Simulation summary

| Formula | Symmetry | Functional | Result |
|---|---|---|---|
| ordered Ti3Ga0.25Al0.75 | Pmmm, orthorhombic | r2SCAN meta-GGA | mean Bader charge (Ti) 0.53 e; mean Bader charge (Ga) -1.81 e; mean Bader charge (Al) -1.52 e |
| Ba2AuGa | R3m, rhombohedral | r2SCAN+rVV10 | mean Bader charge (Ba) 0.87 e; mean Bader charge (Au) -1.30 e; mean Bader charge (Ga) -0.44 e |
| La5GaTe4 | I4/m, tetragonal | r2SCAN+rVV10 | mean Bader charge (La) 1.50 e; mean Bader charge (Ga) -1.85 e; mean Bader charge (Te) -1.41 e |
| LaScNi2 | R-3m, rhombohedral | r2SCAN meta-GGA | mean Bader charge (La) 1.24 e; mean Bader charge (Sc) 1.34 e; mean Bader charge (Ni) -1.29 e |
| Au6Al2Ge | C2/m, monoclinic | r2SCAN meta-GGA | mean Bader charge (Au) -0.74 e; mean Bader charge (Al) 1.95 e; mean Bader charge (Ge) 0.52 e |
| PtCuAu2 | P4mm, tetragonal | r2SCAN meta-GGA | mean Bader charge (Pt) -0.27 e; mean Bader charge (Cu) 0.40 e; mean Bader charge (Au) -0.07 e |
| Li5ReN4 | Pmmn, orthorhombic | r2SCAN meta-GGA | mean Bader charge (Li) 0.88 e; mean Bader charge (Re) 2.18 e; mean Bader charge (N) -1.64 e |
| AcAg2F6 | C2/m, monoclinic | r2SCAN meta-GGA | mean Bader charge (Ag) 1.01 e; mean Bader charge (Ac) 2.53 e; mean Bader charge (F) -0.76 e |
| CaNi5Sb3 | Cmcm, orthorhombic | r2SCAN meta-GGA | mean Bader charge (Ca) 1.44 e; mean Bader charge (Ni) -0.18 e; mean Bader charge (Sb) -0.18 e |
| FeCo4 | R-3m, rhombohedral | r2SCAN meta-GGA | mean Bader charge (Fe) 0.26 e; mean Bader charge (Co) -0.07 e |
| ZrTaN3 | Pnma, orthorhombic | r2SCAN meta-GGA | mean Bader charge (Zr) 2.34 e; mean Bader charge (Ta) 2.60 e; mean Bader charge (N) -1.65 e |
| CsRbCa2P2 | P4mm | r2SCAN+rVV10 | mean Bader charge (Cs) 0.67 e; mean Bader charge (Rb) 0.74 e; mean Bader charge (Ca) 1.38 e; mean Bader charge (P) -2.08 e |